Calculated properties

CBr2O4 (Pna21)
functional: r2SCAN+rVV10
atomic volume: 16 Å³/atom

VNbTaO6 (P42nm), AFM, alternating (001) planes
functional: rSCAN
net magnetization: 0.0 μB per atom

KBaP (F-43m)
functional: r2SCAN
ν_VRH: 0.295
longitudinal sound velocity v_l (polycrystalline): 3.710 km s⁻¹
polycrystalline shear wave velocity: 2.000 km s⁻¹
Debye temperature (elastic): 199.2 K

diniobium carbide (Nb2C) (P-3m1)
functional: MS1
remark: doubtful
avg. Fermi velocity v_F: 3.087 10⁵ m/s

Ba2SeH2 (I4/mmm), +1.6% axial strain along [100] at fixed cross-section
functional: WC
remark: doubtful
harmonic mean of the directional hole effective masses: 2.010 mₑ

TiMnCoPt (Pmmm)
functional: PBEsol
lowest optical phonon frequency at Γ (imaginary shown as negative): 131.5 cm-1

SrEu4Ag5 (P4/mmm)
functional: PBEsol
atomic volume: 26 Å³/atom

Mg2NaAlSe4 (I-42m)
functional: WC
calculated lowest direct bandgap: 2.421 eV

La3Si4Sn2 (C2/m)
functional: PET-OMat-S (machine-learned potential)
lowest optical phonon frequency at Γ (imaginary shown as negative): 51.48 cm-1

Ti2V2C3 (C2/m), -0.75% biaxial strain in the (001) plane
functional: r2SCAN
unit-cell parameter a: 9.997 angstrom
b-axis length: 3.002 angstrom
c lattice constant: 5.138 angstrom
mass per unit volume: 5.184 g/cc
mean NN distance: 2.035 angstrom
shortest C–neighbor distance in the first coordination shell: 1.997 angstrom

AgPtCu2 (P2/c), +1% equibiaxial strain in (001)
functional: r2SCAN
density of states within about 0.2 eV of the Fermi energy: 0.357 states/eV per atom
strain energy: 2.252 meV/atom
direction-averaged in-plane stress σ_ip (positive for tension): 2.565 GPa

C4H9NO4Se (Pc), at 1.5 GPa
functional: LDA
calculated lowest direct bandgap: 3.608 eV

Ba2IrCuO6 (Fm-3m)
functional: MS0
calculated electronic band gap: 0.0 eV

U3RuRh2Sn3 (P-6), +1% biaxial strain in the (0001) plane
functional: r2SCAN
remark: doubtful
atomic volume: 21 Å³/atom

V4CuNi3 (Fmm2), +1.5% equibiaxial strain in (001)
functional: PBEsol
atomic volume: 12 Å³/atom

NbVBr6 (Fm-3m)
functional: vdW-DF
calculated electronic band gap: 0.0 eV